The point defect Ge$_{\mathrm{Si}}$ in Pd$_{13}$Si$_2$ in P-1 (site fraction 1/4) was studied in r²SCAN+SOC, where its density of states N(E) averaged over approximately E$_F$ ± 0.4 eV equals 0.786 states/eV per atom.